Cu2CoAl [P-3m1], uniaxial strain ε = +0.75% along [0001]
functional: PBE
mean atomic volume: 12.6 Å3/atom

ordered Na0.5Li0.5ScSe2 [P4/mmm]
functional: PBE
mean atomic volume: 21.2 Å3/atom